Computed values

| Crystal | Case | Theory | Remark | Result |
|---|---|---|---|---|
| free-standing (010) slab of polar orthorhombic (Pca21) Hf0.5Zr0.5O2 with 2 cation layers | 2 H2O adsorbed for every 27 Å² of each face, alternately stacked Hf and Zr planes, polar direction parallel to c | r2SCAN+rVV10 | not checked against measurements; sensitive to the arrangement of H; the k-mesh can miss a band edge | bulk-referenced electron affinity (average of the two surfaces) 2.43 eV |
| free-standing (001) slab of polar orthorhombic (Pca21) HfO2 with 6 cation layers | ε_biaxial = -1.5%, 1 OH⁻(ads) on P+ and 1 H⁺(ads) on P− per cell of area 25 Å², polar axis ∥ [001] | one-shot HSE06 on r2SCAN+rVV10 orbitals and geometries | not checked against measurements; sensitive to the arrangement of H; the k-mesh can miss a band edge | electron affinity (EA) based on the bulk conduction band edge, on the face with positive polarisation charge 1.38 eV; electron affinity (EA) based on the bulk conduction band edge, on the face with negative polarisation charge 1.71 eV |
| c-ZrO2 (100) slab in vacuum (Fm-3m, 5 cation layers) | uncovered surfaces, symmetry kept fixed | HSE06 on r2SCAN+rVV10 geometries | not checked against measurements; keeps its phase only while its symmetry is held; the k-mesh can miss a band edge | bulk-referenced electron affinity (average of the two surfaces) 3.70 eV |